alpha-titanium, (10$\bar{1}$1) slab, 11.0 Å thick film | MEAM (force field) | surface energy σ: 2.36 J/m2 [experiment: Ti (P63/mmc): mean surface energy = 1.7 J/m²]
strontium magnesium oxide (SrMg$_2$O$_3$) in Immm, #71, (0 1 0) slab, 4.1 Å thick film | HSE | calculated energy gap: 4.36 eV
In6P5As in Pmm2, neutral In vacancy (site 2 of 4), 24-atom cell, from the pure elements | GGA-PBEsol | formation energy E$_f$: 4.16 eV
SrAsH in P2$_1$/m, #11, (1 1 0) slab, 9.5 Å thick film | HISS | calculated energy gap: 1.90 eV